{"compound": "Fe6GeSi", "space_group": "P4/mmm", "method": "r2SCAN + SOC", "magnetic anisotropy constant [MJ/m³]": 1.00, "magnetic anisotropy energy [meV per magnetic atom]": 0.097, "magnetic anisotropy field [T]": 1.4, "magnetic hardness parameter": 0.63, "bound on the energy product [kJ/m³]": 639, "spin magnetisation [T]": 1.79}
{"compound": "ThPdTe2", "space_group": "P3m1", "method": "r2SCAN+rVV10", "formation energy [eV/atom]": -1.08}
{"compound": "CsCO2F", "space_group": "P21/m", "method": "r2SCAN shifted to the HSE06 gap", "refractive index at long wavelengths": 1.45, "electronic permittivity": 2.10, "refractive index at 589 nm": 1.46, "birefringence at long wavelengths": 0.140, "birefringence at 589 nm": 0.147, "Abbe number": 71}
{"compound": "Mn2AsO6", "space_group": "P4_2/mnm", "method": "r2SCAN+U", "interband ε2 (0.5 eV)": 13, "interband ε2 (0.75 eV)": 8.8, "interband ε2 (1 eV)": 7.2, "interband ε2 (1.25 eV)": 7.9, "interband ε2 (1.5 eV)": 10, "interband ε2 (2 eV)": 2.0}
{"compound": "MnBiTlBr6", "space_group": "P-31c", "method": "r2SCAN+U+rVV10", "sizes of spin moments (with spin-orbit coupling, Mn) [μB]": 4.56}
{"compound": "RbH2BrF8", "space_group": "C2/m", "method": "r2SCAN", "computed least direct gap [eV]": 4.17}
{"compound": "Cu5PdBaP2", "space_group": "P4/mmm", "method": "r2SCAN", "reflectance (450 nm) [%]": 41, "reflectance (550 nm) [%]": 48, "reflectance (633 nm) [%]": 49, "reflectance (650 nm) [%]": 48}
{"compound": "Y6MnGe2S14", "space_group": "P3", "method": "r2SCAN", "distance to the next valence band of its spin [eV]": 0.00}
{"compound": "La3InS6", "space_group": "Cmc21", "lab value": "La3InS6 (La3InS6 type, P21212): density 5.2 g/cm³ (single crystal, directly measured density)", "method": "r2SCAN+rVV10", "shear modulus [GPa]": 24.5, "Young's modulus [GPa]": 65.0, "Poisson ratio": 0.32, "density [g/cm³]": 4.50, "hydrostatic bulk modulus [GPa]": 61.4, "universal anisotropy index": 0.31}
{"compound": "MoZnN2", "space_group": "P6_3mc", "method": "r2SCAN", "field gradient Vzz (Zn) [×10²¹ V/m²]": -11.9, "field gradient's asymmetry (Zn)": 0.00, "quadrupole coupling size (Zn) [MHz]": 35.2, "highest NQR line (Zn) [MHz]": 10.6, "field gradient Vzz (Mo) [×10²¹ V/m²]": -4.02, "field gradient's asymmetry (Mo)": 0.00}
{"compound": "Y6AsSe5", "space_group": "C2/m", "method": "r2SCAN", "reflectance (450 nm) [%]": 8, "reflectance (550 nm) [%]": 30, "reflectance (633 nm) [%]": 65, "reflectance (650 nm) [%]": 69}
{"compound": "BaRhAs2", "space_group": "Fmm2", "method": "r2SCAN", "field gradient Vzz (Ba) [×10²¹ V/m²]": -9.24, "field gradient's asymmetry (Ba)": 0.07, "quadrupole coupling size (Ba) [MHz]": 52.7, "highest NQR line (Ba) [MHz]": 26.4, "field gradient Vzz (Rh) [×10²¹ V/m²]": -0.84, "field gradient's asymmetry (Rh)": 0.48}
{"compound": "SnZn2Au8", "space_group": "C2/m", "method": "r2SCAN", "computed band gap with spin-orbit coupling [eV]": 0.00}
{"compound": "NaCaVO4", "space_group": "Cmcm", "method": "r2SCAN", "distance to the next valence band [eV]": 0.00}
{"compound": "YKHP3O10", "space_group": "P-1", "method": "r2SCAN", "bulk over shear modulus": 1.58, "longitudinal sound speed [km/s]": 5.19, "transverse sound speed [km/s]": 3.04, "mean sound speed [km/s]": 3.37, "Debye temperature [K]": 429, "minimum lattice thermal conductivity [W/(m K)]": 1.1}
{"compound": "ZnIrMnTi", "space_group": "F-43m", "method": "r2SCAN", "electrons per atom (filled shells, Ti 3d)": 3.1, "band centre from the Fermi level (filled shells, Ti 3d) [eV]": -2.53, "electrons per atom (filled shells, Mn 3d)": 5.6, "band centre from the Fermi level (filled shells, Mn 3d) [eV]": -3.57, "electrons per atom (filled shells, Ir 5d)": 8.2, "band centre from the Fermi level (filled shells, Ir 5d) [eV]": -3.37}
{"compound": "ZrCu", "space_group": "P21/m", "method": "r2SCAN", "elastic constant (C11) [GPa]": 157, "elastic constant (C12) [GPa]": 92.9, "elastic constant (C13) [GPa]": 103, "elastic constant (C22) [GPa]": 198, "elastic constant (C23) [GPa]": 98.6, "elastic constant (C33) [GPa]": 191}
{"compound": "C9H10HoN3O9", "space_group": "P-1", "method": "r2SCAN+rVV10", "remark": "4f levels left out", "gap slope with pressure [meV/GPa]": -67.0, "computed gap slope with log volume [eV]": 1.54, "computed least direct gap slope with log volume [eV]": 1.17, "hydrostatic bulk modulus [GPa]": 23.0}
{"compound": "C12H16Cl2CuN4O8", "space_group": "P-1", "method": "r2SCAN+rVV10", "electron density of states mass [m_e]": 17, "effective density of conduction states at 300 K [per cm³]": 1.8e+21, "distance to the next conduction band of its spin [eV]": 1.03, "distance to the conduction bottom of the other spin [eV]": 1.01, "hole density of states mass [m_e]": 13, "effective density of valence states at 300 K [per cm³]": 1.2e+21}
{"compound": "CrMnCoGe", "space_group": "F-43m", "method": "r2SCAN", "remark": "metallic, and in good metals electrons carry most of the heat", "bulk over shear modulus": 1.64, "longitudinal sound speed [km/s]": 5.34, "transverse sound speed [km/s]": 3.10, "mean sound speed [km/s]": 3.44, "Debye temperature [K]": 440, "minimum lattice thermal conductivity [W/(m K)]": 1.2}
{"compound": "Au3Cu2Pt2", "space_group": "P-1", "method": "r2SCAN", "nearest neighbours (Cu–Au) [Å]": 2.70, "nearest neighbours (Pt–Cu) [Å]": 2.73, "nearest neighbours (Au–Au) [Å]": 2.74}
{"compound": "Sr2Au3GaSn4", "space_group": "P-4m2", "method": "r2SCAN", "density [g/cm³]": 8.67}
{"compound": "ordered Zr1.5Ti0.5Rh", "space_group": "P4mm", "method": "r2SCAN", "electrons per atom (filled shells, Zr 4d)": 3.1, "band centre from the Fermi level (filled shells, Zr 4d) [eV]": -1.90, "electrons per atom (filled shells, Ti 3d)": 2.8, "band centre from the Fermi level (filled shells, Ti 3d) [eV]": -1.59, "electrons per atom (filled shells, Rh 4d)": 8.3, "band centre from the Fermi level (filled shells, Rh 4d) [eV]": -3.13}
{"compound": "AgNa4TeO6", "space_group": "C2/c", "method": "r2SCAN", "mean Bader basin volume (Na) [Å³]": 8.0, "mean Bader basin volume (Ag) [Å³]": 17.4, "mean Bader basin volume (Te) [Å³]": 8.8, "mean Bader basin volume (O) [Å³]": 15.0}